La2NiTiO6 (P21/c) by MACE-MPA-0+D3(BJ) (machine-learned potential) (remark: without LO-TO splitting) → highest phonon wavenumber at q = 0 (without LO–TO splitting) 685 cm-1